DFT results

With DFT-PBEsol, we obtain for orthorhombic La2Ce4CoSn2 (Amm2) (remark: doubtful: the cell and its end members may not have kept one structure) a mixing energy relative to La6CoSn2 and Ce6CoSn2 in the P-62m structure of 34.44 meV/atom.